* rhombohedral TaRu₃ (space group R3̄m, no. 166): DFT-r2SCAN shortest Ta–Ru distance 2.67 Å, shortest Ru–Ru distance 2.68 Å
* orthorhombic TaRuS₄ (space group Pmn2₁, no. 31): r2SCAN+rVV10 shortest Ta–S distance 2.35 Å, shortest Ru–S distance 2.39 Å
* tetragonal MgFeRh₂ (space group P4/mmm, no. 123): DFT-r2SCAN shortest Fe–Rh distance 2.62 Å, shortest Mg–Rh distance 2.62 Å
* tetragonal NiPd₄Cu₅ (space group P4/mmm, no. 123): DFT-r2SCAN shortest Ni–Cu distance 2.45 Å, shortest Pd–Cu distance 2.58 Å